First-principles data

r²SCAN gives an O atom (bonded to 2 In and 1 Zn; 3.16 Å from the defect) at an O vacancy (charge 0; the missing O was bonded to 2 In and 1 Ga; nearest metals In at 1.7 Å, In at 2.1 Å, Ga at 2.4 Å, Ga at 3.1 Å and Ga at 3.4 Å) in InGaZnO4 (amorphous, quench rate = 270 K/ps) (remark: not checked against measurements; a learned potential made the glass; the structure isn't a minimum in HSE06; with the core hole its sign may differ) an initial-state O 1s core-level binding energy shift relative to the O average in the defect-free film of -0.76 eV and an initial-state contribution to the O 1s binding energy shift, referenced to the same atom with no defect present of -0.25 eV.